{"compound": "4H-SiC", "system": "C interstitial next to substitutional vanadium on the Si site, ground-state configuration in each charge state", "method": "r2SCAN", "remark": "not checked against measurements", "lowest principal value of the elastic dipole (positive if it expands the crystal) (charge -1, Fermi level at the valence band top) [eV]": 11.2, "middle principal value of the elastic dipole (positive if it expands the crystal) (charge -1, Fermi level at the valence band top) [eV]": 11.2, "highest principal value of the elastic dipole (positive if it expands the crystal) (charge -1, Fermi level at the valence band top) [eV]": 36.6}
{"compound": "ZrSiO4", "space_group": "I41/amd", "system": "substitutional N on the O site next to substitutional La on the Zr site (N_O–La_Zr), ground-state configuration in each charge state", "method": "DD-r²SCAN", "remark": "the spin is unsure; the supercell may bias an open shell's anisotropy; not checked against measurements", "lowest principal value of the elastic dipole (positive if it expands the crystal) (charge 0) [eV]": 26.3, "middle principal value of the elastic dipole (positive if it expands the crystal) (charge 0) [eV]": 28.8, "highest principal value of the elastic dipole (positive if it expands the crystal) (charge 0) [eV]": 33.7}
{"compound": "alpha-Al2O3", "space_group": "R-3c", "system": "Rh at an interstitial site (Rh_i), ground-state configuration in each charge state", "method": "HSE06", "remark": "not checked against measurements", "lowest principal value of the elastic dipole (positive if it expands the crystal) (charge +3, Fermi level at the valence band top) [eV]": 13.1, "middle principal value of the elastic dipole (positive if it expands the crystal) (charge +3, Fermi level at the valence band top) [eV]": 13.1, "highest principal value of the elastic dipole (positive if it expands the crystal) (charge +3, Fermi level at the valence band top) [eV]": 58.0}
{"compound": "α-quartz SiO2", "space_group": "P3221", "system": "Na at an interstitial site next to substitutional S on the O site (Na_i–S_O), ground-state configuration in each charge state", "method": "HSE06", "remark": "the supercell may bias an open shell's anisotropy; not checked against measurements", "lowest principal value of the elastic dipole (positive if it expands the crystal) (charge 0) [eV]": -0.2, "middle principal value of the elastic dipole (positive if it expands the crystal) (charge 0) [eV]": 9.2, "highest principal value of the elastic dipole (positive if it expands the crystal) (charge 0) [eV]": 14.7}